Calculated properties

DFT-r2SCAN predicts that CaMg9Au2 in I41/amd has a total magnetic moment per atom of 0.00 Bohr magnetons per atom.